formula & system & method & lowest optical phonon at the zone centre (negative if imaginary) [cm⁻¹] \\
\hline
corundum-type gallium oxide & (0001) plane strained biaxially by -2% & GFN1-xTB (tight binding) & 84.66 \\